Calculated properties

We ran PET-MAD-S 1.6 (machine-learned potential) on rhombohedral CdS₅Zn₄ (R3m, No. 160) (remark: without LO-TO splitting) and found that its top zone-centre optical mode is 347 cm^-1.
When InAl2Bi3 (P3m1) is calculated with BLYP+D3 (remark: without LO-TO splitting), the top zone-centre optical mode is 282 cm^-1.